Computed values

| crystal | system | method | remark | sample-to-sample standard deviation of E_form at the most favourable site, charge state +1 [eV] | standard deviation of the per-sample minimum formation energy over sites for q = -1 (non-hydride configurations excluded at q = -1) [eV] |
|---|---|---|---|---|---|
| H interstitial in an amorphous In-Hf mixed oxide (In:Hf = 5:1 by moles of metal) | EF − E_CBM = 0, Δμ = 0 with respect to ½H2 | DFT-r2SCAN | a learned potential made the glass; not checked against measurements | 0.15 | 0.11 |